Calculated properties

| compound | symmetry | functional | volume [Å³/atom] |
|---|---|---|---|
| BeAgAsO4 | I-4 | DFT (r2SCAN) | 12.5 |
| Al2CuPtLa | P4/nmm | DFT (r2SCAN) | 19.2 |
| Bi2IrMg8 | C2/m | DFT (r2SCAN) | 22.8 |
| SnRbCsS3 | C2/m | r2SCAN+rVV10 | 33.8 |